DFT results

HCN adsorbate on the silicon-terminated (111) face of TiSi2 in the C54 structure by rev-vdW-DF2 → zero-point energy change on adsorption 0.08 eV, net Bader charge on the adsorbate -2.15 e, work function change on adsorption (one adsorbate per 1.36 nm²) -0.11 eV, highest harmonic wavenumber of the adsorbate 3005 cm-1